First-principles data

RPA@PBEsol run on PdPtNi6 [P-6m2], no spin (remark: doubtful: it includes the strain energy of another functional's geometry) finished: ΔE relative to the ferromagnetic (FM) start = 133.5 meV per Ni atom
optPBE-vdW run on Pt3NiZn [Cmcm], spins alternating (001) planes (remark: doubtful: it includes the strain energy of another functional's geometry) finished: ΔE relative to the ferromagnetic (FM) start = 12.12 meV per Ni atom